crystal, case, method, remark, result
amorphous In-Ga-Zn oxide (In:Ga:Zn = 4:2:3), "O atom (bonded to 3 In and 1 Zn; 3.49 Å from the defect) at interstitial H (charge +1; as a hydroxyl; nearest metals Zn at 2.4 Å, In at 2.4 Å, In at 2.7 Å, In at 2.8 Å and In at 3.0 Å)", DFT (r2SCAN), "not checked against measurements; a learned potential made the glass; without the cell's charged background, about 0.2 eV higher per unit of positive charge; with the core hole its sign may differ", "initial-state O 1s core-level shift (CLS) from the mean O binding energy in the defect-free film -0.11 eV; O 1s BE shift (initial state only, same atom, defective minus pristine) 0.25 eV"
bare Mo(110) vs. a-SiO2 (4.1 OH/nm²), "initial uptake of MoOCl4 after the inhibitor (dimethylamino)trimethylsilane (100 Pa; a layer with a one-molecule gap in each cell wherever it stays), precursor partial pressure 10 Pa", transition-state theory on rev-vdW-DF2//r²SCAN+rVV10 (no better than guessing on published processes), "this method missed its lab check on sticking probabilities; first steps on ideal surfaces, not a film's selectivity; one patch of a glass that a learned potential made; the slab has a lower form; this approach missed its lab check on selectivity; uptake on Mo(110) may be too high", log10 of the uptake selectivity for Mo(110) over SiO2 (ratio of rates) at 250 °C 8.7